Crystal & Case & Functional & Remark & Result \\
\hline
the reaction SiHBr2* → SiBr2* + H* on Si-terminated C54-TiSi2(111) & - & RPBE//rev-vdW-DF2 & - & transition-state energy relative to the adsorbed reactant 0.16 eV \\
elementary step CH$_{2}$OH* + * → CHOH* + H* on Mo(110) & - & RPBE//rev-vdW-DF2 & - & transition-state energy relative to the adsorbed reactant 0.66 eV \\
elementary step CH$_{3}$N(CH$_{2}$)CH$_{3}$* + * → CH$_{3}$N(CH)CH$_{3}$* + H* on Ir(111) & - & RPBE//rev-vdW-DF2 & - & transition-state energy relative to the adsorbed reactant 0.51 eV \\
the reaction COOH* → CO2* + H* on Al/Ir-terminated IrAl(110) & - & optB88-vdW//rev-vdW-DF2 & the same calculation in rev-vdW-DF2 missed its lab check & transition-state energy relative to the adsorbed reactant 0.86 eV \\
H atom transfer from adsorbed CH$_{3}$CH$_{2}$C to the Al-terminated θ-CuAl$_{2}$(001) surface, leaving CH$_{3}$CHC* & - & optB88-vdW//rev-vdW-DF2 & the same calculation in rev-vdW-DF2 missed its lab check; the surface itself rearranges & transition-state energy relative to the adsorbed reactant 1.13 eV \\
HCHO* → HCO* + H* on the Si-terminated tetragonal WSi$_{2}$(112) surface & - & rev-vdW-DF2 & this method missed its lab check & transition-state energy relative to the adsorbed reactant 1.12 eV; apparent activation barrier, referenced to the gas-phase reactant -0.75 eV \\
surface reaction AlFI$_{2}$_ads → AlFI_ads + I_ads on RhAl(110), Al/Rh termination & - & rev-vdW-DF2 & this method missed its lab check; a bond is so stretched that an adsorbate may be little more than its pieces & transition-state energy relative to the adsorbed reactant 0.19 eV \\
SiH$_{3}$Cl* → SiH$_{3}$* + Cl* on O-precovered, Si-terminated tetragonal MoSi$_{2}$(112) (12.1 O/nm²) & periodic surface cell of 1.24 square nanometres & r²SCAN+rVV10//rev-vdW-DF2 & the same calculation in rev-vdW-DF2 missed its lab check on clean surfaces' barriers; the surface itself rearranges; the layer has a lower arrangement that the search missed; may include a further rebuilding of the surface & transition-state energy relative to the adsorbed reactant 1.34 eV; transition-state energy relative to the separately adsorbed products 1.52 eV \\
elementary step HN(CH$_{3}$)$_{2}$* + * → N(CH$_{3}$)$_{2}$* + H* on Ru(0001) & - & r²SCAN+rVV10//rev-vdW-DF2 & the same calculation in rev-vdW-DF2 missed its lab check & transition-state energy relative to the adsorbed reactant 1.20 eV; apparent activation barrier, referenced to the gas-phase reactant -0.41 eV \\
dissociation of adsorbed C$_{2}$H$_{4}$ into adsorbed CH$_{2}$CH and H on Mo/N-terminated β-Mo$_{2}$N(001) & - & RPBE//rev-vdW-DF2 & - & transition-state energy relative to the adsorbed reactant 0.59 eV; apparent activation barrier, referenced to the gas-phase reactant 0.10 eV \\
the reaction Rh(C2H4)2(Cp)* → Rh(C2H4)(Cp)* + C2H4* on Rh(111) precovered with 5.1 H per nm² & 1.57 nm² cell & rev-vdW-DF2 & this method missed its lab check on clean surfaces' barriers; a lower path, on which other bonds change too, may exist; only an estimate, as no saddle converged & transition-state energy relative to the adsorbed reactant 1.17 eV; coverage-induced shift of the transition-state energy from its clean-surface value, both relative to the gas phase -0.34 eV \\
the reaction CO2* → CO* + O* on Al-terminated RuAl(100) & - & optB88-vdW//rev-vdW-DF2 & the same calculation in rev-vdW-DF2 missed its lab check & transition-state energy relative to the adsorbed reactant 0.84 eV; apparent activation barrier, referenced to the gas-phase reactant -0.84 eV \\